Calculated properties

Q: What does DFT-HSE06 give for Ge2 O6 Th1 (C2/m)?
A: The theoretical least direct gap is 5.74 eV.

Q: What does r2SCAN+rVV10 fit to orders, Monte Carlo give for rutile MnF2 (P42/mnm)?
A: The Néel temperature by the fit to orders is 101 K.
Measurements on it find a Néel temperature of 67.3 K (polycrystal, heat capacity).

Q: What does DFT-r2SCAN give for C1 Nb2 Si3 Zr3 (P63/mcm)?
A: The density is 6.39 g/cm³, the energy above competing phases is 2 meV/atom, the cohesive energy is 6.66 eV/atom and the states at Fermi level is 0.18 per eV per atom.

Q: What does HSEsol give for In1 K1 Mg1 Sb2 (I-4m2)?
A: The formation energy is -0.47 eV per atom.

Task: estimate the r2SCAN+U+rVV10 result for Cl6 Mo1 Tl2 (I4/mmm).
Answer: magnetic moment 0.00 μB per atom

Task: estimate the r2SCAN, on the structure from r2SCAN result for Ca2 Hf1 N4 Zn2 (R-3m).
Answer: electronic permittivity in r2SCAN 7.25

Q: What does r2SCAN+rVV10 give for Br2 H1 (P-1)?
A: The volume is 24.8 Å³ per atom.

Task: estimate the DFT-HSE06 result for F3 Hg1 Pb1 (I4/mmm).
Answer: theoretical least direct gap 3.71 eV